Calculated properties

Zr₃Ti₃Zn₂Si (space group No. 189) by DFT (LDA) -> density of states within about 0.2 eV of the Fermi energy 1.442 states/eV per atom
MgCu₅ (space group No. 65), same cell size and shape as MgNi₅ by MACE-MPA-0 (machine-learned potential) (remark: without LO-TO splitting) -> highest optical phonon frequency at Γ 345 1/cm
ordered Sr₂Sb₀.₅As₀.₅ (space group No. 63) by DFT (LDA) -> volume per atom 33 Å3/atom
Ga4AlP5 (space group I-4m2) by DFT-PBEsol -> bulk modulus 85 GPa
NiCu (space group Pmmn) by DFT-HSE06 -> magnetic moment per atom 0.4 μ_B/atom
NaPd₂H (space group No. 227) by optB88-vdW -> Voigt–Reuss–Hill shear modulus 14.01 GPa, modulus of elasticity (Hill average) 39.37 GPa, stiffness matrix element C11 82.61 GPa, stiffness matrix element C12 62.52 GPa, stiffness matrix element C44 17.50 GPa, νH 0.405
Sc₂Al (space group No. 139) by DFT-HSE06 -> heat of formation -0.3 eV/atom
In₃Ga₂Al₂P₇ (space group No. 119) by DFT-HSE06 -> lowest optical phonon frequency at Γ (imaginary shown as negative) 51.87 1/cm
AuCuInGaTe3Se (space group P1) by PET-OMat-S (machine-learned potential) -> S-wave velocity of the polycrystalline material 1.718 km s⁻¹, Debye temperature derived from elastic moduli 185.0 K
BaScSiF (space group P4/nmm), +1.5% biaxial strain in the (100) plane by DFT-r2SCAN -> strain energy 3.043 meV/atom, half-trace of the in-plane stress tensor (compression negative) 1.263 GPa
SrAuPtSi₂ (space group No. 119) by DFT-PBEsol -> volume per atom 19 Å3/atom
ordered Sn₀.₅Ge₀.₅S₀.₂₅Te₀.₂₅Se₀.₅ (space group No. 6) by r2SCAN+rVV10 -> volume per atom 26 Å3/atom
ZnLaRu₂Ge₂ (space group No. 99) by DFT-r2SCAN -> density 7.876 g/cm³, average nearest-neighbour interatomic distance 2.581 Å, unit-cell parameter a 4.281 Å, lattice parameter c 6.346 Å, mean bond length between the Zn site and its 10 nearest neighbours 2.972 Å
Co₂WSi₃ (space group No. 115) by DFT-r2SCAN -> volume per atom 13 Å3/atom
LaTi₂Ga₂ (space group No. 139) by PET-OMat-S (machine-learned potential) -> lowest optical phonon frequency at Γ (imaginary shown as negative) 113.2 1/cm
zinc-blende indium nitride, external pressure of 5 GPa by DFT-HSE06 -> computed Eg (direct) 0.660 eV; vs measured: InN (zincblende, F-43m) at ambient pressure: band gap = 0.61 eV (direct)
AlGaCO (space group No. 25) by SevenNet-l3i5 (machine-learned potential) -> volume per atom 12 Å3/atom
CoPdNi₄ (space group No. 216) by DFT-r2SCAN (remark: without LO-TO splitting) -> highest optical phonon frequency at Γ 418 1/cm
Zn₃PtSn₈ (space group No. 221) by DFT-r2SCAN -> unit-cell parameter a 6.630 Å, density 7.641 g/cm³, average nearest-neighbour interatomic distance 2.843 Å
beta-tin, (100) biaxial strain, ε = +1.6% by DFT-HSE06 -> density of states within about 0.2 eV of the Fermi energy 0.418 states/eV per atom, mean magnitude of the group velocity on the Fermi surface 14.10 10⁵ m/s, strain energy 1.789 meV/atom, half-trace of the in-plane stress tensor (compression negative) 0.629 GPa
KSe₈ (space group No. 119) by SevenNet-0 (machine-learned potential) -> lowest optical phonon frequency at Γ (imaginary shown as negative) -28.20 1/cm
ordered In₀.₅Al₀.₅S (space group No. 9), same cell size and shape as InAlSe₂ by B1WC -> computed Eg (direct) 2.517 eV
In₂AlN₃ (space group No. 156), (0001) biaxial strain, ε = -1% by DFT-r2SCAN -> strain energy 2.979 meV/atom, half-trace of the in-plane stress tensor (compression negative) -3.250 GPa
YSc4GaN6 (space group P-3m1), on the lattice of YSc4InN6 by DFT-HSE06 -> computed Eg (direct) 2.245 eV